Calculated properties

* α-cristobalite SiO2(101) with single silanols (one OH per surface Si) at 4.9 per nm², reaction O-WF5* + H2O → O-WF4(OH)* + HF (co-reactant's ligand exchange; following O-H* + WF6 → O-WF5* + HF; the grafted W is bonded to one O of the surface), 1.63 nm² surface cell: transition-state theory on ωB97M-V//r2SCAN+rVV10 (remark: r2SCAN+rVV10 missed its lab check on barriers) log10 of the rate of crossing the barrier in s⁻¹ (from the gas at 1 Torr, per free site, 100 °C) -2.3, log10 of the rate of crossing the barrier in s⁻¹ (from the gas at 1 Torr, per free site, 200 °C) -1.8, log10 of the rate of crossing the barrier in s⁻¹ (from the gas at 1 Torr, per free site, 300 °C) -1.5, log10 of the rate of crossing the barrier in s⁻¹ (from the gas at 1 Torr, per free site, 400 °C) -1.3, log10 of the rate constant of crossing the barrier in s⁻¹ (from the adsorbed state, 100 °C) 0.4, log10 of the rate constant of crossing the barrier in s⁻¹ (from the adsorbed state, 200 °C) 2.6
* (2×1)-reconstructed Si(100) surface with each dimer atom capped by a single F, etch step (*Ge)(*Si)SiF2 + HF(g) → (*Ge)SiF3 + *SiH (HF breaking the Si-Si back bond; once the site has reacted with 1 F2; Ge in place of one of the site's Si neighbours), 1.18 nm² surface cell: transition-state theory on r2SCAN+rVV10 (remark: this method missed its lab check on barriers) log10 of the rate of crossing the barrier in s⁻¹ (from the gas at 1 Torr, per free site, 25 °C) -12.9, log10 of the rate of crossing the barrier in s⁻¹ (from the gas at 1 Torr, per free site, 250 °C) -6.2, log10 of the rate of crossing the barrier in s⁻¹ (from the gas at 1 Torr, per free site, 600 °C) -2.5, log10 of the rate constant of crossing the barrier in s⁻¹ (from the adsorbed state, 25 °C) -8.8, log10 of the rate constant of crossing the barrier in s⁻¹ (from the adsorbed state, 250 °C) 0.3, log10 of the rate constant of crossing the barrier in s⁻¹ (from the adsorbed state, 600 °C) 5.1
* fluorine-terminated m-HfO2(-111) with a F surface density of 18.3 nm⁻², ligand transfer F* + NbCl5 → Cl* + NbFCl4, which hands Cl to a top Hf atom (originally bonded to 5 F and 3 O), 1.31 nm² surface cell: transition-state theory on ωB97M-V//r2SCAN+rVV10 (remark: r2SCAN+rVV10 missed its lab check on barriers; a higher saddle may lie on the way; the products lie above the transition state; the starting site has a lower form; the surface is metastable, as it has a lower form) log10 of the rate of crossing the barrier in s⁻¹ (from the gas at 1 Torr, per free site, 150 °C) 1.4, log10 of the rate of crossing the barrier in s⁻¹ (from the gas at 1 Torr, per free site, 250 °C) 1.0, log10 of the rate of crossing the barrier in s⁻¹ (from the gas at 1 Torr, per free site, 350 °C) 0.7, log10 of the rate constant of crossing the barrier in s⁻¹ (from the adsorbed state, 150 °C) 3.5, log10 of the rate constant of crossing the barrier in s⁻¹ (from the adsorbed state, 250 °C) 5.2, log10 of the rate constant of crossing the barrier in s⁻¹ (from the adsorbed state, 350 °C) 6.3
* H-covered Ge(001)-2×1, reaction SiCl2(g) + H* → SiHCl2* (insertion in a surface bond) at a surface Ge atom, 2.56 nm² cell: transition-state theory on ωB97M-V//r2SCAN+rVV10 (remark: not checked against measurements) log10 of the rate of crossing the barrier in s⁻¹ (from the gas at 1 Torr, per free site, 300 °C) -1.4, log10 of the rate of crossing the barrier in s⁻¹ (from the gas at 1 Torr, per free site, 400 °C) -1.0, log10 of the rate of crossing the barrier in s⁻¹ (from the gas at 1 Torr, per free site, 500 °C) -0.6, log10 of the rate constant of crossing the barrier in s⁻¹ (from the adsorbed state, 300 °C) 5.4, log10 of the rate constant of crossing the barrier in s⁻¹ (from the adsorbed state, 400 °C) 6.5, log10 of the rate constant of crossing the barrier in s⁻¹ (from the adsorbed state, 500 °C) 7.3